Computed values

According to PBE, lanthanum aluminum gallium oxide (La2AlGaO6) in C2/m, monoclinic has an energy relative to the composition-weighted average of LaGaO3 and LaAlO3 in their Imma forms of 4.430 meV atom⁻¹.